With DFT-r2SCAN, we obtain for ordered Sr<sub>0.5</sub>Ca<sub>0.5</sub>Si<sub>2</sub> [No. 13] an avg. distance from Sr to its 12 NNs of 3.256 Å and an avg. distance from Ca to its 12 NNs of 3.237 Å.
Calculations on Ba<sub>2</sub>SrZr<sub>2</sub>SnO<sub>9</sub> [No. 65] with DFT-r2SCAN yield an avg. distance from Sr to its 12 NNs of 2.915 Å.